DFT results

* ZnCaAs (C2/m), (010) surface, 4.2 Å thick film: DFT (PBEsol) surface energy per unit area 0.7 J/m^2
* Hf2Mg3 (R-3m), (11-20) surface, 11.1 Å thick film: r2SCAN+SOC work function 3.4 eV
* VGaO3 (Cmcm), (010) surface, 12.1 Å film: BEEF-vdW (remark: not the ground state) total magnetic moment per atom 0.4 μ_B/atom
* RuCaP (P4/nmm), (100) surface, 12.1 Å thick film: AM05 work function 2.4 eV
* Pt4BaAs6 (C2/c), substitutional Si on the As site (site 1 of 3), 8.33% Si substitution: hybrid DFT (HSE06) calculated max. energy gap near EF 0.319 eV, calculated occupied-unoccupied gap 0.000 eV
* Zr4AuSnC2 (P-6m2), neutral C interstitial, 32-atom cell, from the pure elements: DFT (r2SCAN) defect formation energy 1.0 eV
* IrBaP (Cmce), (001) surface, 11.5 Å thick film: r2SCAN+SOC work function 3.8 eV
* Ga6Cu4La (P-6m2), substitutional Cd on the Ga site (12-fold site), 1 in every 18 substituted: DFT (PBEsol) substitution energy 0.4 eV
* Hf4O, (010) film, ≈14-Å-thick layer: hybrid DFT (HSE06) calculated band-gap energy 0.0 eV
* MgZn2-type Ag2K, (10-10) surface, 5.0 Å thick film: DFT (PBEsol) (remark: doubtful) electronic DOS in a window of about ±0.2 eV centered on the Fermi energy 0.316 states/eV per atom
* Al2Ru3Ti (Cmmm), (010) surface, 12.7 Å thick film: r2SCAN+rVV10 surface energy per unit area 2.6 J/m^2
* SnCrRbSe4 (Pm), substitutional Ga on the Sn site, 1 in every 4 substituted: DFT (r2SCAN) unit-cell edge length a 6.493 Å, lattice constant b 3.788 Å, unit cell dimension c 8.578 Å, average distance from the impurity site to the 6 nearest atoms 2.610 Å, relative variation of the volume per atom -1.735 %
* Y2Se3 (C2/c), (010) surface, 12.0 Å thick film: mBEEF electron affinity (EA) 3.5 eV
* In3AlSe10 (P1): rev-vdW-DF2 mean atomic volume 27 Å³ per atom
* Hf15Te10Br2 (Cm), middle impurity pair: hybrid DFT (HSE06) electronic DOS in a window of about ±0.4 eV centered on the Fermi energy 0.412 states/eV per atom
* SnPdCaGe (Cmc2_1): DFT (r2SCAN) crystallographic density Dx 6.588 g cm⁻³, mean nearest-neighbour (NN) spacing 2.765 Å, unit-cell edge length a 4.406 Å, lattice constant b 10.99 Å, unit cell dimension c 7.032 Å, mean Sn–neighbor distance (12 nearest neighbors) 3.141 Å
* Rb2Cu2HfTe4 (C222): hybrid DFT (HSE06) calculated max. energy gap near EF 2.080 eV, calculated occupied-unoccupied gap 2.080 eV
* AlFe2Ti (P4/mmm), substitutional Cd on the Al site, 25% Cd substitution: v2-sregTM electronic DOS in a window of about ±0.4 eV centered on the Fermi energy 0.699 states/eV per atom, net spin magnetization integrated over the cell 4.411 μB, maximum local spin moment 0.742 μB
* BiInAu2Ba (I-4m2), (100) surface, 4.7 Å thick film: r2SCAN+D3(BJ)-ATM+SOC (remark: doubtful: it includes the strain energy of another functional's geometry) surface energy per unit area 0.7 J/m^2
* Al3In4Sb7 (Imm2), substitutional Cd on the In site (site 2 of 2), 1 in every 8 substituted: hybrid DFT (HSE06) calculated occupied-unoccupied gap 0.000 eV
* SnAg6Ca3Si5 (Fmm2): DFT (r2SCAN) calculated band-gap energy 0.0 eV
* NaCs2AsBr6 (Fm-3m), neutral H in an interstitial position, pure-element reservoirs, 30-atom supercell: hybrid DFT (HSE06) (remark: doubtful: it includes the strain energy of another functional's geometry) defect formation energy 2.2 eV
* TlAcSe2 (R-3m): DFT (PBEsol) E_f -1.4 eV per atom
* Re2NiO8 (P-3m1), sheet, 1-layer slab: vdW-DF2 total magnetic moment per atom 0.2 μ_B/atom
* GaAcF6 (R-3m), (11-20) surface, 7.1 Å thick film: DFT (PBEsol) surface energy per unit area 0.3 J/m^2
* MoRh (P4/mmm), (110) surface, 11.5 Å film: DFT (r2SCAN) mean nearest-neighbour (NN) spacing 2.642 Å, film thickness t from the outermost nuclear positions 9.493 Å, minimum atomic pair distance r_min 2.587 Å
* AgCu3Sc4O8 (R-3m): hybrid DFT (HSE06) ΔH_mix relative to ScCuO2 (R-3m) and ScAgO2 (R-3m) 11.89 meV per atom
* Ga2IrLa5 (Pbam), (010) surface, 18.1 Å thick film: HSE12s electronic DOS in a window of about ±0.2 eV centered on the Fermi energy 0.862 states/eV per atom
* Rb2NiBr4Cl2 (I4/mmm), (101) surface, 5.8 Å film: DFT (r2SCAN) ionisation energy 6.3 eV
* CdBeSe2 (I-42d), (110) surface, 4.0 Å thick film: HSEsol electron affinity (EA) 3.3 eV
* K2AgSb (Cmcm), Cd substituting for Ag, 1 in 8: DFT (PBEsol) (remark: doubtful) net spin magnetization integrated over the cell 0.243 μB, maximum local spin moment 0.015 μB
* Au2Cu2Sn (P4/mbm), neutral Sn vacancy, 30-atom cell, from the pure elements: DFT (r2SCAN) (remark: doubtful) defect formation energy 0.8 eV